Q: What does r²SCAN give for LaNi2GaSi (space group P4/nmm)?
A: The worst-axis resistivity scaling figure of merit ρ0 × λ is 20.6 ×10⁻¹⁶ Ω m².

Q: What does r²SCAN give for Ir2In2Ga (space group Immm)?
A: The worst-axis resistivity scaling figure of merit ρ0 × λ is 20.2 ×10⁻¹⁶ Ω m².

Q: What does r²SCAN give for ordered TiGe0.75Si0.25 (space group P2_1/m)?
A: The worst-axis resistivity scaling figure of merit ρ0 × λ is 43.2 ×10⁻¹⁶ Ω m².

Q: What does r²SCAN give for BaAl2 (space group Imma)?
A: The worst-axis resistivity scaling figure of merit ρ0 × λ is 142 ×10⁻¹⁶ Ω m².

Task: estimate the r²SCAN result for YScMg6 (space group P4/mmm).
Answer: worst-axis resistivity scaling figure of merit ρ0 × λ 18.1 ×10⁻¹⁶ Ω m²

Task: estimate the r²SCAN result for Ir2TaIn (space group P4/mmm).
Answer: worst-axis resistivity scaling figure of merit ρ0 × λ 9.87 ×10⁻¹⁶ Ω m²

Task: estimate the r²SCAN result for Mg2TiCo5B2 (space group P4/mbm).
Answer: worst-axis resistivity scaling figure of merit ρ0 × λ 28.6 ×10⁻¹⁶ Ω m²

Q: What does r²SCAN give for Ti6TaIr5 (space group Cmmm)?
A: The worst-axis resistivity scaling figure of merit ρ0 × λ is 23.3 ×10⁻¹⁶ Ω m².

Task: estimate the r²SCAN result for YCu2Zn2 (space group I4/mmm).
Answer: worst-axis resistivity scaling figure of merit ρ0 × λ 11.4 ×10⁻¹⁶ Ω m²

Task: estimate the r²SCAN result for T2-phase Ta5GeB2.
Answer: worst-axis resistivity scaling figure of merit ρ0 × λ 21.8 ×10⁻¹⁶ Ω m²

Q: What does r2SCAN+rVV10 give for La4YSe5 (space group I4/m)?
A: The worst-axis resistivity scaling figure of merit ρ0 × λ is 15.3 ×10⁻¹⁶ Ω m².

Q: What does r²SCAN give for Y5PS4 (space group I4/m)?
A: The worst-axis resistivity scaling figure of merit ρ0 × λ is 13.6 ×10⁻¹⁶ Ω m².